Relaxed structures from a DFT study of N on Si's site at the C core of the basal 90° Shockley partial in SiC (P63mc)

They can include metastable forms and reference structures, such as a clean host or a free molecule. Learned potentials proposed many of the starting structures, and made any amorphous part.

The defect in the dipole's cell (C448NSi447, charge +1), relaxed in r2SCAN:
896
Lattice="19.5527 -20.1928 -1.5565 17.7566 20.1928 1.5522 0 0 12.3107" pbc="T T T"
C 8.894 -5.508 -0.062
C 5.546 -2.925 -0.054
C 17.579 -17.966 -0.014
Si 19.368 -17.341 -0.009
C 19.454 -15.449 -0.011
Si 15.938 -14.797 -0.011
Si 21.24 -14.821 -0.012
C 15.97 -12.906 -0.011
C 21.282 -12.92 -0.014
Si 14.205 -12.278 -0.011
Si 19.51 -12.287 -0.012
Si 24.852 -12.306 -0.021
C 14.204 -10.404 -0.011
C 19.519 -10.395 -0.011
C 24.865 -10.396 -0.015
Si 12.429 -9.797 -0.011
Si 17.741 -9.766 -0.011
Si 23.083 -9.753 -0.012
Si 28.434 -9.759 -0.016
C 12.411 -7.922 -0.014
C 17.718 -7.873 -0.01
C 23.075 -7.843 -0.01
C 28.444 -7.831 -0.009
Si 8.885 -7.362 -0.032
Si 14.17 -7.286 -0.011
Si 19.488 -7.24 -0.009
Si 24.857 -7.196 -0.009
Si 30.237 -7.205 -0.017
C 14.124 -5.407 -0.01
C 19.432 -5.35 -0.008
C 24.828 -5.285 -0.003
C 30.264 -5.288 -0.021
Si 10.648 -4.894 -0.017
Si 5.424 -4.814 -0.025
Si 15.869 -4.75 -0.008
Si 21.198 -4.706 -0.009
Si 32.086 -4.689 -0.011
Si 26.619 -4.618 0.031
C 10.655 -3.061 -0.007
C 15.753 -2.859 -0.008
C 21.079 -2.811 -0.012
C 32.17 -2.784 -0.016
Si 13.965 -2.258 -0.008
Si 3.823 -2.238 -0.006
Si 19.259 -2.198 -0.007
Si 24.639 -2.116 0.012
Si 30.378 -2.109 -0.028
C 13.776 -0.37 0.02
C 19.05 -0.313 -0.004
C 36.016 -0.304 -0.005
C 26.563 -2.684 0.092
C 4.072 -0.346 0.063
Si 5.946 0.243 0.111
Si 11.988 0.225 0.059
Si 27.168 0.535 0.372
Si 9.402 0.205 1.184
C 8.083 -3.025 1.33
Si 25.076 0.533 1.404
C 8.964 2.093 1.405
C 20.233 -17.981 1.531
Si 22.037 -17.36 1.532
C 22.119 -15.466 1.527
C 16.806 -15.433 1.527
Si 18.582 -14.807 1.526
Si 23.917 -14.848 1.518
C 13.325 -12.884 1.529
C 18.622 -12.912 1.526
C 23.953 -12.938 1.52
Si 16.855 -12.282 1.527
Si 22.177 -12.293 1.524
C 11.548 -10.412 1.529
C 16.858 -10.398 1.527
C 22.19 -10.393 1.526
C 27.54 -10.408 1.522
Si 9.772 -9.81 1.528
Si 15.083 -9.778 1.528
Si 20.407 -9.761 1.528
Si 25.76 -9.752 1.524
C 9.763 -7.942 1.517
C 15.06 -7.894 1.527
C 20.389 -7.861 1.53
C 25.762 -7.831 1.529
Si 11.529 -7.33 1.529
Si 16.822 -7.257 1.529
Si 22.166 -7.224 1.529
Si 27.55 -7.186 1.534
C 6.264 -5.454 1.516
C 11.507 -5.466 1.532
C 16.766 -5.371 1.531
C 22.115 -5.33 1.531
C 27.558 -5.267 1.547
Si 8.034 -4.878 1.455
Si 13.24 -4.79 1.53
Si 18.522 -4.726 1.531
Si 23.89 -4.675 1.533
Si 29.387 -4.656 1.533
C 2.921 -2.869 1.533
C 13.161 -2.899 1.539
C 18.401 -2.833 1.531
C 23.771 -2.781 1.536
C 29.457 -2.759 1.533
Si 6.387 -2.356 1.515
Si 11.395 -2.311 1.523
Si 16.598 -2.218 1.536
Si 21.933 -2.175 1.533
Si 33.124 -2.174 1.528
C 1.356 -0.317 1.547
C 21.687 -0.293 1.53
C 33.365 -0.282 1.501
Si 19.889 0.327 1.54
Si 35.164 0.336 1.524
Si 29.927 0.393 1.524
C 3.355 2.194 1.547
C 14.377 2.175 1.547
C 19.721 2.22 1.542
Si 5.179 2.799 1.538
Si 10.751 2.758 1.51
Si 16.151 2.821 1.544
Si 21.466 2.864 1.54
Si 31.857 2.892 1.544
C 5.248 4.698 1.532
C 10.686 4.659 1.528
C 16.065 4.711 1.542
C 21.394 4.749 1.545
C 31.92 4.778 1.544
Si 7.054 5.312 1.505
Si 12.469 5.316 1.538
Si 17.837 5.355 1.542
Si 28.425 5.454 1.549
C 7.077 7.231 1.525
C 12.443 7.226 1.54
C 17.798 7.251 1.543
C 23.118 7.282 1.549
C 28.425 7.319 1.544
Si 10.655 7.856 1.536
Si 16.013 7.87 1.543
Si 21.341 7.887 1.545
C 10.659 9.773 1.541
C 16.009 9.765 1.544
C 21.33 9.766 1.544
C 26.643 9.773 1.543
Si 14.231 10.403 1.544
Si 19.56 10.396 1.544
Si 24.868 10.379 1.542
C 14.256 12.309 1.547
C 19.578 12.289 1.545
C 24.867 12.251 1.536
Si 16.045 12.93 1.547
Si 21.352 12.899 1.543
C 16.104 14.824 1.55
C 21.403 14.785 1.542
Si 27.662 -2.093 1.608
C 11.147 -0.423 1.578
C 16.384 -0.333 1.555
Si 3.16 0.303 1.562
Si 14.567 0.282 1.577
C 30.083 2.287 1.559
C 24.909 2.385 1.552
Si 26.661 2.989 1.603
C 26.663 4.845 1.575
Si 23.145 5.402 1.552
Si 26.65 7.91 1.551
Si 17.899 15.45 1.55
C 18.017 17.347 1.557
Si 16.264 17.994 1.553
C 6.751 -0.521 1.748
C 28.157 -0.24 1.737
C 8.277 -0.528 2.46
Si 8.818 -2.355 2.905
C 8.876 -5.469 3.028
Si 24.68 -2.12 3.044
C 30.822 -0.25 3.015
C 24.406 -0.238 3.001
Si 22.55 0.359 3.049
Si 7.938 2.726 2.964
C 7.953 4.644 3.022
C 17.576 -17.965 3.065
Si 19.365 -17.34 3.067
C 19.452 -15.448 3.066
Si 15.948 -14.783 3.067
Si 21.238 -14.82 3.064
C 15.976 -12.898 3.067
C 21.281 -12.919 3.063
Si 14.207 -12.279 3.069
Si 19.509 -12.287 3.066
Si 24.853 -12.309 3.056
C 14.205 -10.405 3.068
C 19.519 -10.395 3.067
C 24.866 -10.398 3.063
Si 12.431 -9.798 3.066
Si 17.74 -9.767 3.067
Si 23.083 -9.754 3.065
Si 28.433 -9.758 3.064
C 12.415 -7.927 3.063
C 17.716 -7.873 3.068
C 23.075 -7.844 3.068
C 28.444 -7.83 3.074
Si 8.881 -7.337 3.051
Si 14.172 -7.287 3.065
Si 19.486 -7.241 3.069
Si 24.858 -7.198 3.068
Si 30.237 -7.205 3.075
C 14.129 -5.408 3.065
C 19.429 -5.351 3.071
C 24.831 -5.288 3.069
C 30.266 -5.289 3.084
Si 5.419 -4.818 3.067
Si 10.619 -4.833 3.051
Si 15.871 -4.748 3.071
Si 21.195 -4.708 3.07
Si 32.092 -4.697 3.074
Si 26.622 -4.62 3.075
C 5.522 -2.937 3.074
C 10.575 -2.938 3.054
C 15.763 -2.855 3.077
C 21.071 -2.816 3.071
C 32.189 -2.803 3.079
C 26.571 -2.688 3.078
Si 13.977 -2.25 3.083
Si 3.805 -2.246 3.079
Si 19.253 -2.2 3.074
Si 30.416 -2.112 3.07
C 13.694 -0.369 3.135
C 3.981 -0.349 3.106
C 19.038 -0.316 3.072
C 36.009 -0.303 3.074
Si 5.767 0.245 3.132
Si 0.508 0.32 3.09
Si 17.241 0.309 3.084
Si 32.565 0.359 3.052
C 6.068 2.133 3.062
C 11.658 2.118 3.082
C 17.065 2.202 3.081
C 22.351 2.246 3.081
C 32.711 2.254 3.077
C 27.526 2.375 3.149
Si 13.452 2.782 3.087
Si 18.822 2.842 3.078
Si 24.069 2.928 3.102
Si 34.484 2.87 3.076
Si 29.276 2.997 3.094
C 13.375 4.679 3.079
C 18.738 4.73 3.081
C 24.028 4.8 3.102
C 29.299 4.849 3.084
Si 9.758 5.281 3.062
Si 15.156 5.335 3.081
Si 20.499 5.373 3.083
Si 25.781 5.442 3.109
Si 31.069 5.434 3.082
C 9.758 7.208 3.073
C 15.122 7.238 3.082
C 20.462 7.263 3.084
C 25.769 7.31 3.094
Si 7.978 7.866 3.068
Si 13.334 7.861 3.081
Si 18.683 7.878 3.082
Si 23.993 7.902 3.088
Si 29.309 7.915 3.084
C 13.333 9.767 3.083
C 18.674 9.766 3.083
C 23.984 9.771 3.082
Si 11.555 10.42 3.081
Si 16.901 10.4 3.083
Si 22.212 10.39 3.082
C 11.572 12.344 3.085
C 16.925 12.299 3.085
C 22.221 12.272 3.081
Si 18.705 12.919 3.085
Si 23.992 12.867 3.076
Si 13.37 12.952 3.084
C 18.766 14.81 3.087
C 13.418 14.852 3.086
Si 20.552 15.428 3.084
Si 15.229 15.467 3.088
C 15.339 17.365 3.09
Si 18.932 17.979 3.091
Si 11.824 0.22 3.172
Si 27.876 0.562 3.444
Si 8.341 0.223 4.272
C 8.075 -2.995 4.548
Si 29.971 0.538 4.473
C 8.79 2.085 4.497
C 20.23 -17.978 4.605
Si 22.032 -17.355 4.607
C 22.117 -15.462 4.601
C 16.804 -15.435 4.605
Si 18.582 -14.809 4.606
Si 23.915 -14.844 4.594
C 13.321 -12.89 4.607
C 18.622 -12.913 4.605
C 23.952 -12.936 4.595
Si 16.855 -12.282 4.607
Si 22.176 -12.292 4.601
C 11.547 -10.41 4.605
C 16.858 -10.398 4.607
C 22.19 -10.393 4.604
C 27.539 -10.409 4.599
Si 9.771 -9.807 4.603
Si 15.083 -9.776 4.606
Si 20.407 -9.76 4.605
Si 25.76 -9.751 4.602
C 9.761 -7.937 4.592
C 15.059 -7.891 4.606
C 20.391 -7.859 4.607
C 25.761 -7.829 4.607
Si 11.528 -7.326 4.593
Si 16.821 -7.257 4.608
Si 22.168 -7.221 4.607
Si 27.545 -7.177 4.613
C 6.265 -5.454 4.604
C 11.504 -5.459 4.586
C 16.765 -5.371 4.611
C 22.122 -5.324 4.608
C 27.536 -5.243 4.625
Si 8.026 -4.862 4.572
Si 13.247 -4.802 4.605
Si 18.521 -4.726 4.611
Si 23.901 -4.668 4.606
Si 29.341 -4.604 4.609
C 2.928 -2.863 4.632
C 13.177 -2.922 4.613
C 18.399 -2.834 4.616
C 23.805 -2.766 4.599
C 29.34 -2.631 4.605
Si 11.418 -2.368 4.62
Si 6.398 -2.291 4.614
Si 16.598 -2.219 4.621
Si 21.944 -2.173 4.602
Si 33.135 -2.175 4.608
C 1.366 -0.318 4.639
C 16.396 -0.334 4.625
C 21.688 -0.293 4.58
C 33.366 -0.283 4.606
Si 14.59 0.282 4.639
Si 19.887 0.327 4.601
Si 35.163 0.336 4.616
Si 25.117 0.386 4.6
C 3.366 2.189 4.631
C 14.391 2.176 4.623
C 19.716 2.22 4.616
C 24.956 2.284 4.633
C 30.141 2.389 4.622
Si 10.682 2.687 4.594
Si 5.194 2.788 4.619
Si 16.159 2.823 4.62
Si 21.46 2.864 4.617
Si 31.891 2.935 4.618
C 10.653 4.618 4.608
C 5.254 4.688 4.613
C 16.069 4.712 4.619
C 21.391 4.751 4.621
C 31.94 4.807 4.619
Si 7.061 5.298 4.584
Si 12.452 5.296 4.614
Si 17.839 5.356 4.62
Si 23.139 5.415 4.628
Si 28.424 5.445 4.632
C 7.079 7.222 4.603
C 12.435 7.215 4.617
C 17.799 7.252 4.621
C 23.114 7.291 4.626
C 28.424 7.314 4.625
Si 10.653 7.856 4.613
Si 16.014 7.871 4.62
Si 21.339 7.89 4.623
Si 26.65 7.913 4.629
C 10.658 9.773 4.618
C 16.009 9.766 4.621
C 21.329 9.769 4.622
C 26.643 9.776 4.62
Si 14.232 10.405 4.621
Si 19.559 10.397 4.622
Si 24.869 10.385 4.62
C 14.256 12.312 4.623
C 19.577 12.289 4.623
C 24.868 12.259 4.615
Si 16.046 12.931 4.624
Si 21.351 12.898 4.622
C 16.106 14.826 4.626
C 21.4 14.782 4.623
Si 17.904 15.452 4.627
C 18.028 17.35 4.633
Si 16.267 17.994 4.63
Si 27.379 -2.065 4.674
C 6.601 -0.397 4.677
Si 3.175 0.3 4.658
Si 26.667 2.971 4.676
C 26.661 4.832 4.65
C 11.038 -0.537 4.82
C 26.892 -0.233 4.799
C 9.509 -0.539 5.473
Si 9.006 -2.358 6.034
C 17.58 -17.966 6.141
Si 19.368 -17.341 6.145
C 19.454 -15.449 6.144
Si 15.938 -14.797 6.144
Si 21.24 -14.821 6.142
C 15.97 -12.906 6.144
C 21.283 -12.92 6.141
Si 14.205 -12.278 6.144
Si 19.51 -12.287 6.143
Si 24.851 -12.306 6.134
C 14.204 -10.404 6.144
C 19.519 -10.395 6.144
C 24.865 -10.396 6.14
Si 12.429 -9.796 6.142
Si 17.741 -9.766 6.145
Si 23.082 -9.753 6.143
Si 28.433 -9.759 6.139
C 12.411 -7.921 6.138
C 17.718 -7.873 6.146
C 23.075 -7.843 6.146
C 28.444 -7.831 6.146
Si 8.881 -7.348 6.131
Si 14.169 -7.286 6.146
Si 19.488 -7.24 6.146
Si 24.857 -7.197 6.146
Si 30.237 -7.205 6.138
C 8.886 -5.483 6.116
C 19.432 -5.35 6.148
C 30.264 -5.288 6.134
Si 10.647 -4.89 6.14
Si 5.432 -4.807 6.148
Si 21.198 -4.706 6.147
Si 32.086 -4.689 6.144
C 10.659 -3.058 6.143
C 21.079 -2.811 6.144
C 32.17 -2.784 6.138
Si 30.378 -2.109 6.126
C 24.23 -0.261 6.103
C 36.016 -0.304 6.149
C 30.645 -0.217 6.079
Si 22.486 0.35 6.129
Si 32.499 0.37 6.124
C 11.679 2.111 6.145
Si 7.939 2.729 6.08
C 7.954 4.644 6.124
Si 9.757 5.284 6.141
Si 7.977 7.866 6.145
C 14.122 -5.406 6.151
C 24.828 -5.285 6.152
Si 15.868 -4.751 6.152
Si 26.619 -4.618 6.186
C 5.569 -2.906 6.182
C 15.751 -2.859 6.165
C 26.563 -2.684 6.247
Si 13.961 -2.262 6.172
Si 3.826 -2.238 6.184
Si 19.259 -2.198 6.15
Si 24.639 -2.116 6.167
C 13.778 -0.373 6.188
C 4.052 -0.343 6.222
C 19.05 -0.313 6.152
Si 11.996 0.217 6.222
Si 0.5 0.324 6.165
Si 5.889 0.253 6.232
Si 17.237 0.31 6.165
C 6.089 2.139 6.184
C 17.064 2.203 6.162
C 22.343 2.246 6.152
C 32.699 2.255 6.155
C 27.513 2.352 6.228
Si 13.463 2.792 6.153
Si 18.823 2.84 6.158
Si 24.063 2.933 6.155
Si 29.267 2.945 6.176
Si 34.481 2.867 6.157
C 13.378 4.684 6.155
C 18.739 4.729 6.159
C 24.026 4.802 6.159
C 29.292 4.818 6.169
Si 15.159 5.338 6.156
Si 20.499 5.372 6.161
Si 25.781 5.44 6.182
Si 31.062 5.423 6.16
C 9.757 7.209 6.151
C 15.123 7.239 6.158
C 20.463 7.263 6.162
C 25.768 7.308 6.168
Si 13.334 7.86 6.155
Si 18.683 7.879 6.161
Si 23.993 7.902 6.164
Si 29.309 7.918 6.161
C 13.335 9.765 6.158
C 18.674 9.767 6.161
C 23.984 9.772 6.16
Si 11.557 10.415 6.158
Si 16.901 10.4 6.161
Si 22.213 10.391 6.16
C 11.578 12.332 6.163
C 16.925 12.3 6.163
C 22.222 12.274 6.16
Si 13.373 12.949 6.164
Si 18.706 12.92 6.163
Si 23.993 12.868 6.157
C 13.424 14.848 6.167
C 18.768 14.812 6.166
Si 20.555 15.431 6.167
Si 15.232 15.466 6.166
C 15.346 17.364 6.168
Si 18.935 17.979 6.179
Si 27.168 0.535 6.527
Si 9.445 0.221 7.259
Si 25.076 0.533 7.559
C 8.954 2.101 7.569
C 20.23 -17.979 7.688
Si 22.033 -17.357 7.691
C 22.118 -15.464 7.683
C 16.806 -15.433 7.682
Si 18.583 -14.808 7.682
Si 23.915 -14.845 7.676
C 13.326 -12.886 7.684
C 18.623 -12.912 7.682
C 23.952 -12.936 7.675
Si 16.855 -12.283 7.682
Si 22.176 -12.292 7.68
C 11.55 -10.416 7.683
C 16.859 -10.399 7.682
C 22.19 -10.393 7.682
C 27.54 -10.407 7.677
Si 9.774 -9.819 7.679
Si 15.084 -9.78 7.683
Si 20.407 -9.761 7.683
Si 25.76 -9.752 7.68
C 9.766 -7.955 7.667
C 15.061 -7.896 7.682
C 20.389 -7.861 7.685
C 25.762 -7.831 7.684
Si 11.53 -7.34 7.682
Si 16.822 -7.258 7.685
Si 22.166 -7.224 7.685
Si 27.55 -7.186 7.689
C 11.505 -5.476 7.686
C 6.277 -5.443 7.683
C 16.767 -5.372 7.688
C 22.116 -5.33 7.686
C 27.558 -5.267 7.702
Si 8.056 -4.879 7.667
Si 13.233 -4.796 7.692
Si 18.522 -4.726 7.687
Si 23.89 -4.675 7.689
Si 29.387 -4.656 7.688
C 2.904 -2.866 7.699
C 13.112 -2.903 7.723
C 18.403 -2.833 7.69
C 23.772 -2.781 7.691
C 29.457 -2.759 7.688
Si 6.451 -2.346 7.746
Si 11.328 -2.322 7.702
Si 16.601 -2.218 7.699
Si 21.934 -2.175 7.688
Si 33.123 -2.174 7.682
C 1.348 -0.315 7.704
C 16.386 -0.332 7.714
C 21.688 -0.293 7.685
C 33.365 -0.282 7.656
Si 3.144 0.31 7.72
Si 14.57 0.284 7.739
Si 19.89 0.328 7.695
Si 35.164 0.336 7.679
Si 29.927 0.393 7.679
C 3.348 2.197 7.704
C 14.379 2.176 7.704
C 19.722 2.22 7.697
C 30.083 2.286 7.714
C 24.909 2.385 7.707
Si 5.168 2.807 7.699
Si 10.759 2.758 7.677
Si 16.153 2.822 7.7
Si 21.467 2.864 7.695
Si 31.857 2.892 7.699
C 5.245 4.701 7.688
C 10.682 4.657 7.685
C 16.065 4.712 7.697
C 21.394 4.75 7.701
C 26.663 4.845 7.729
C 31.921 4.778 7.698
Si 7.051 5.314 7.661
Si 12.469 5.316 7.693
Si 17.837 5.356 7.698
Si 23.145 5.402 7.707
Si 28.425 5.455 7.704
C 7.076 7.232 7.68
C 12.442 7.225 7.695
C 17.798 7.251 7.699
C 23.118 7.282 7.703
C 28.425 7.32 7.699
Si 10.654 7.856 7.692
Si 16.013 7.87 7.698
Si 21.342 7.888 7.701
Si 26.65 7.911 7.704
C 10.658 9.772 7.696
C 16.009 9.765 7.699
C 21.331 9.768 7.7
C 26.642 9.774 7.695
Si 14.231 10.403 7.699
Si 19.561 10.398 7.7
Si 24.868 10.382 7.698
C 14.256 12.309 7.702
C 19.58 12.292 7.702
C 24.868 12.255 7.695
Si 16.045 12.93 7.702
Si 21.355 12.903 7.7
C 16.105 14.825 7.705
C 21.409 14.792 7.705
Si 17.9 15.45 7.705
C 18.018 17.347 7.71
Si 16.265 17.994 7.706
C 8.203 -2.973 7.809
Si 27.662 -2.093 7.763
C 11.127 -0.434 7.751
Si 26.661 2.989 7.758
C 6.746 -0.43 7.918
C 28.157 -0.24 7.892
C 8.107 -0.217 8.434
Si 7.925 2.736 9.135
C 17.575 -17.965 9.221
Si 19.364 -17.34 9.225
C 19.451 -15.448 9.222
Si 15.949 -14.784 9.222
Si 21.238 -14.819 9.221
C 15.977 -12.899 9.222
C 21.281 -12.919 9.219
Si 14.208 -12.281 9.224
Si 19.509 -12.287 9.221
Si 24.853 -12.307 9.213
C 14.207 -10.408 9.223
C 19.519 -10.395 9.222
C 24.866 -10.397 9.218
Si 12.432 -9.803 9.221
Si 17.74 -9.768 9.223
Si 23.083 -9.754 9.221
Si 28.433 -9.758 9.219
C 12.417 -7.934 9.217
C 17.717 -7.875 9.224
C 23.075 -7.844 9.223
C 28.443 -7.83 9.229
Si 8.886 -7.38 9.206
Si 14.173 -7.291 9.22
Si 19.487 -7.241 9.224
Si 24.858 -7.198 9.223
Si 30.237 -7.205 9.231
C 8.889 -5.533 9.187
C 14.128 -5.412 9.221
C 19.43 -5.352 9.226
C 24.831 -5.288 9.224
C 30.266 -5.289 9.239
Si 10.608 -4.88 9.21
Si 5.416 -4.811 9.221
Si 15.869 -4.749 9.226
Si 21.196 -4.708 9.225
Si 32.092 -4.697 9.23
Si 26.622 -4.62 9.231
C 10.377 -2.971 9.209
C 5.502 -2.915 9.225
C 15.753 -2.854 9.232
C 21.074 -2.816 9.226
C 32.188 -2.802 9.234
C 26.571 -2.688 9.234
N 8.891 -2.595 9.154
Si 3.784 -2.238 9.239
Si 13.962 -2.249 9.24
Si 19.257 -2.199 9.229
Si 24.68 -2.12 9.2
Si 30.416 -2.112 9.225
C 19.041 -0.315 9.227
C 30.822 -0.25 9.17
C 36.005 -0.302 9.23
C 24.407 -0.238 9.156
Si 0.504 0.323 9.248
Si 17.244 0.311 9.24
Si 22.551 0.359 9.204
Si 32.565 0.359 9.207
C 6.049 2.147 9.227
C 11.66 2.117 9.239
C 17.067 2.204 9.236
C 22.352 2.246 9.236
C 32.711 2.254 9.232
Si 13.455 2.783 9.243
Si 18.824 2.844 9.234
Si 34.484 2.87 9.231
Si 29.276 2.996 9.249
C 7.948 4.648 9.18
C 13.374 4.68 9.234
C 18.739 4.731 9.236
C 29.299 4.849 9.238
Si 9.755 5.283 9.22
Si 15.157 5.336 9.237
Si 20.499 5.374 9.238
Si 31.07 5.433 9.237
C 9.757 7.208 9.229
C 15.121 7.239 9.237
C 20.463 7.263 9.239
C 25.769 7.309 9.247
Si 7.977 7.867 9.223
Si 13.333 7.861 9.236
Si 18.683 7.879 9.237
Si 23.993 7.9 9.242
Si 29.31 7.913 9.238
C 13.333 9.767 9.238
C 18.675 9.767 9.238
C 23.984 9.769 9.236
Si 11.554 10.42 9.236
Si 16.901 10.4 9.238
Si 22.214 10.392 9.238
C 11.571 12.344 9.24
C 16.925 12.299 9.24
C 22.225 12.277 9.238
Si 18.705 12.92 9.241
Si 23.998 12.869 9.235
Si 13.37 12.952 9.239
C 18.764 14.811 9.243
C 13.418 14.852 9.241
Si 20.547 15.431 9.242
Si 15.228 15.467 9.243
C 15.337 17.366 9.243
Si 18.919 17.981 9.249
C 13.687 -0.366 9.291
C 3.961 -0.342 9.267
Si 11.813 0.219 9.34
Si 5.726 0.27 9.328
C 27.526 2.375 9.304
Si 24.069 2.928 9.257
C 24.028 4.8 9.257
Si 25.781 5.442 9.263
Si 27.875 0.562 9.598
Si 8.339 0.218 10.41
C 8.171 -3.017 10.469
Si 29.971 0.538 10.628
C 8.793 2.083 10.647
C 9.768 -7.96 10.747
Si 11.53 -7.339 10.749
C 6.27 -5.455 10.748
C 11.506 -5.472 10.742
Si 8.043 -4.9 10.697
C 13.136 -2.926 10.746
Si 6.437 -2.296 10.712
C 21.689 -0.293 10.735
Si 7.059 5.302 10.744
C 20.229 -17.978 10.762
Si 22.032 -17.354 10.767
C 22.117 -15.462 10.758
C 16.804 -15.436 10.761
Si 18.582 -14.809 10.762
Si 23.914 -14.842 10.752
C 13.323 -12.893 10.763
C 18.622 -12.913 10.761
C 23.951 -12.935 10.752
Si 16.856 -12.282 10.762
Si 22.176 -12.292 10.757
C 11.551 -10.417 10.761
C 16.859 -10.398 10.762
C 22.189 -10.392 10.759
C 27.539 -10.408 10.754
Si 9.775 -9.822 10.759
Si 15.084 -9.778 10.761
Si 20.407 -9.76 10.761
Si 25.76 -9.751 10.758
C 15.06 -7.893 10.761
C 20.391 -7.859 10.762
C 25.761 -7.829 10.763
Si 16.822 -7.258 10.762
Si 22.168 -7.221 10.762
Si 27.545 -7.177 10.768
C 16.766 -5.372 10.764
C 22.123 -5.324 10.764
C 27.536 -5.243 10.781
Si 13.241 -4.808 10.755
Si 18.522 -4.727 10.765
Si 23.902 -4.668 10.762
Si 29.341 -4.604 10.765
C 2.903 -2.863 10.776
C 18.401 -2.834 10.767
C 23.806 -2.766 10.754
C 29.34 -2.631 10.761
Si 11.364 -2.369 10.766
Si 16.601 -2.218 10.769
Si 21.946 -2.173 10.758
Si 33.133 -2.175 10.765
Si 27.379 -2.065 10.829
C 6.617 -0.405 10.818
C 1.361 -0.316 10.797
C 16.398 -0.332 10.776
C 33.365 -0.283 10.762
Si 3.171 0.305 10.827
Si 14.591 0.286 10.791
Si 19.889 0.327 10.757
Si 35.161 0.337 10.773
Si 25.117 0.386 10.755
C 3.362 2.193 10.791
C 14.395 2.179 10.776
C 19.717 2.22 10.771
C 24.956 2.284 10.788
C 30.141 2.388 10.777
Si 10.682 2.689 10.75
Si 5.19 2.797 10.787
Si 16.161 2.825 10.775
Si 21.46 2.864 10.773
Si 31.891 2.934 10.773
Si 26.667 2.97 10.831
C 10.652 4.62 10.763
C 5.252 4.695 10.772
C 16.07 4.714 10.774
C 21.391 4.751 10.777
C 26.661 4.832 10.805
C 31.94 4.806 10.774
Si 12.452 5.298 10.77
Si 17.84 5.357 10.775
Si 23.139 5.415 10.783
Si 28.425 5.443 10.787
C 7.079 7.225 10.759
C 12.435 7.216 10.772
C 17.799 7.252 10.776
C 23.114 7.29 10.781
C 28.425 7.312 10.78
Si 10.653 7.857 10.769
Si 16.014 7.871 10.775
Si 21.339 7.89 10.778
Si 26.651 7.908 10.783
C 10.658 9.773 10.773
C 16.009 9.766 10.776
C 21.329 9.769 10.776
C 26.644 9.769 10.774
Si 14.232 10.405 10.776
Si 19.559 10.398 10.777
Si 24.867 10.374 10.775
C 24.867 12.245 10.77
C 14.255 12.312 10.778
C 19.578 12.29 10.779
Si 16.045 12.931 10.779
Si 21.352 12.9 10.777
C 16.103 14.826 10.781
C 21.4 14.787 10.779
Si 17.898 15.452 10.782
C 18.015 17.351 10.788
Si 16.26 17.995 10.785
C 11.016 -0.536 10.973
C 26.892 -0.233 10.954
C 9.484 -0.555 11.624
Si 8.996 -2.383 12.071
C 30.645 -0.218 12.235
Si 7.951 2.726 12.24
C 24.23 -0.261 12.259
Si 0.5 0.324 12.324
Si 17.237 0.31 12.319
Si 22.486 0.35 12.285
Si 32.499 0.369 12.28
C 6.1 2.139 12.33
C 11.684 2.117 12.29
C 17.064 2.203 12.317
C 22.343 2.246 12.307
C 32.699 2.255 12.311
Si 13.464 2.794 12.305
Si 18.823 2.84 12.314
Si 24.063 2.932 12.31
Si 29.267 2.944 12.332
Si 34.48 2.867 12.313
C 7.956 4.645 12.277
C 13.379 4.687 12.309
C 18.739 4.729 12.315
C 24.026 4.802 12.315
C 29.292 4.817 12.325
Si 9.758 5.286 12.298
Si 15.159 5.339 12.311
Si 20.499 5.372 12.316
Si 25.781 5.439 12.337
Si 31.063 5.421 12.316
C 9.758 7.211 12.306
C 15.123 7.24 12.313
C 20.463 7.263 12.317
C 25.768 7.307 12.325
Si 7.977 7.867 12.301
Si 13.335 7.86 12.311
Si 18.683 7.878 12.316
Si 23.993 7.899 12.32
Si 29.311 7.913 12.316
C 13.335 9.765 12.313
C 18.674 9.767 12.316
C 23.984 9.767 12.315
Si 11.557 10.416 12.313
Si 16.9 10.4 12.316
Si 22.213 10.389 12.315
C 11.577 12.332 12.318
C 16.924 12.299 12.318
C 22.222 12.272 12.314
Si 13.373 12.949 12.319
Si 18.704 12.919 12.318
Si 23.995 12.861 12.308
C 13.423 14.848 12.323
C 18.762 14.811 12.32
Si 20.546 15.432 12.32
Si 15.231 15.466 12.322
C 15.343 17.364 12.325
Si 18.92 17.981 12.332
C 27.513 2.352 12.383
